When MgSc2O4 (Cmce) is calculated with mBJ, the calculated E_g (direct) is 4.779 eV.